According to r²SCAN, NiCo4S8 [F-43m] (remark: The state that began with all its spins parallel has lost its moments, and lies 3.7 meV per spin above this order in r2SCAN, which is far less than parallel spins do in the model. So its spins don't follow the model, and none of these values can be relied on) has an average spin moment per Ni atom including induced moments of 0.77 μ_B. At the r²SCAN level, tetragonal VNi9Ga2 [P4/mmm] shows an average spin moment per V atom including induced moments of 0.15 μ_B. At the r²SCAN level, Nb6CoAl [Pm-3] shows an average spin moment per Co atom including induced moments of 1.03 μ_B.